Computed values

At the BLYP level, KAgSnF<sub>6</sub> (P312) shows a Voigt–Reuss–Hill shear modulus of 9.69 GPa, a VRH Young's modulus of 25.70 GPa, a stiffness matrix element C11 of 51.59 GPa, a stiffness matrix element C12 of 32.68 GPa and a stiffness matrix element C13 of 16.31 GPa. According to r²SCAN+D3(BJ), CuAgHgI4 (I-4) has a conduction-band effective mass of 0.26 m_0. According to PBEsol, Mg<sub>2</sub>CuGa<sub>3</sub> (Pmm2) has a volume of 17 Å3/atom. According to r2SCAN, BeZn<sub>3</sub>Te<sub>4</sub> (P-4m2) ((100) in-plane biaxial strain of +1.2%) (remark: without LO-TO splitting) has a highest Γ-point phonon frequency of 448 cm-1. At the vdW-DF3-opt2 level, Pb<sub>4</sub>SnS<sub>5</sub> (C2/m) (remark: doubtful: it includes the strain energy of another functional's geometry) shows an E<sub>f</sub> of -0.7 eV per atom. According to MACE-MPA-0 (machine-learned potential), Ta<sub>2</sub>Mn (I4/mcm) has a stiffness matrix element C44 of 46.05 GPa, a frequency of the highest optical mode at Γ in the computed cell of 242.0 cm-1, an isotropic Poisson ratio (VRH) of 0.399, a polycrystalline P-wave velocity of 4.846 km s⁻¹, a polycrystalline transverse sound velocity of 1.988 km s⁻¹ and a Θ<sub>D</sub> (elastic) of 265.7 K. At the SCAN+rVV10 level, CdZr (P4/nmm) (remark: doubtful: it includes the strain energy of another functional's geometry) shows an E<sub>f</sub> of -0.2 eV per atom. At the PBEsol level, SiC (I212121) (+1% biaxial strain in the (001) plane) shows a ΔE vs. the undeformed cell of 1.969 meV per atom and a mean in-plane stress σ<sub>∥</sub> (positive = tensile) of 2.939 GPa.